1. SrCaRu2O6 in I-42m, (001) biaxial strain, ε = +1%: PBE (001) out-of-plane strain -0.723 %
2. BaCuCoAs2 in I-4m2, -2% biaxial strain in the (001) plane: PBE (001) out-of-plane strain 2.911 %
3. ordered Hf0.5Zr0.5N in P4/nmm, (001) biaxial strain, ε = -1%: PBE (001) out-of-plane strain 0.428 %
4. MgCd2ZnSe4 in I-4, (001) biaxial strain, ε = +2.4%: PBE (001) out-of-plane strain -3.185 %
5. ordered Sn0.5Ge0.5 in I-4m2, (001) biaxial strain, ε = +2.4%: r2SCAN (001) out-of-plane strain -2.109 %
6. ordered Hf0.25Zr0.75O2 in P-4m2, (001) biaxial strain, ε = -3%: PBE (001) out-of-plane strain 1.565 %
7. bismuth vanadate in P4/nbm, (001) biaxial strain, ε = -2%: PBEsol (001) out-of-plane strain 1.993 %
8. Ti3PtSi4 in Pm, (001) biaxial strain, ε = +3%: PBEsol (001) out-of-plane strain -4.076 %
9. Fe3Pt2Co3 in P-4m2, (001) biaxial strain, ε = -1%: PBE (001) out-of-plane strain 1.216 %
10. Li4CaN2 in I41/amd, (001) biaxial strain, ε = +1.2%: PBEsol (001) out-of-plane strain -0.564 %
11. CuSn3O4 in P4mm, +1% biaxial strain in the (001) plane: rev-vdW-DF2 (001) out-of-plane strain -1.192 %
12. ordered Sn0.25Si0.25Ge0.5 in I-42d, (001) biaxial strain, ε = -3%: PBEsol (001) out-of-plane strain 2.505 %